r2SCAN+rVV10 run on Mg4Te3S (Pmn21), (110) surface, ending in MgS over MgTe finished: out-of-plane displacement of outer sulfur atoms (positive away from the slab centre) = -0.09 Å, out-of-plane displacement of outer magnesium atoms (positive away from the slab centre) = -0.52 Å
r2SCAN+rVV10 run on BaMg2Sb2 (P-3m1), (0001) facet, Mg-terminated, with Sb beneath finished: out-of-plane displacement of outer magnesium atoms (positive away from the slab centre) = -0.23 Å
r2SCAN meta-GGA run on ScRh3Ga2 (P-3m1), (10-10) facet, RhGa-terminated, with ScRh beneath finished: out-of-plane displacement of outer rhodium atoms (positive away from the slab centre) = -0.16 Å, out-of-plane displacement of outer gallium atoms (positive away from the slab centre) = -0.10 Å
r2SCAN meta-GGA run on Heusler Fe2TiSn (Fm-3m), (111) surface, ending in half a plane of Sn over Fe finished: out-of-plane displacement of outer tin atoms (positive away from the slab centre) = -0.01 Å
r2SCAN+U run on CaCoSi2O6 (C2/c), (110) surface, ending in O over Co, O and Si finished: out-of-plane displacement of outer oxygen atoms (positive away from the slab centre) = 0.01 Å
r2SCAN+rVV10 run on C9H7NaO7 (P-1), (010) facet, H-terminated, with O beneath finished: out-of-plane displacement of outer hydrogen atoms (positive away from the slab centre) = -0.19 Å
r2SCAN meta-GGA run on Sr3GaN3 (P63/m), (10-11) facet, Sr-terminated, with N beneath finished: out-of-plane displacement of outer strontium atoms (positive away from the slab centre) = -0.18 Å
r2SCAN meta-GGA run on CoIr3 (I4/mmm), (101) facet, terminated by half a layer of Co, with Ir beneath finished: out-of-plane displacement of outer cobalt atoms (positive away from the slab centre) = -0.22 Å
r2SCAN meta-GGA run on PtS (P42/mmc), (101) surface, ending in S over 2 Pt finished: out-of-plane displacement of outer sulfur atoms (positive away from the slab centre) = -0.07 Å
r2SCAN meta-GGA run on lanthanum monosilicide (Cmcm), (021) facet, La-terminated, with Si beneath finished: out-of-plane displacement of outer lanthanum atoms (positive away from the slab centre) = -0.01 Å
r2SCAN meta-GGA run on BaCaMgF6 (P-31c), (10-10) facet, terminated by Ca (out of CaMg), with 2 F, 2 F, Mg (out of CaMg) and 2 F beneath finished: out-of-plane displacement of outer calcium atoms (positive away from the slab centre) = -0.22 Å
r2SCAN meta-GGA run on CaLaAl3O7 (P21), (100) facet, Ca-terminated, with half a layer of La and 2 O beneath finished: out-of-plane displacement of outer calcium atoms (positive away from the slab centre) = -0.82 Å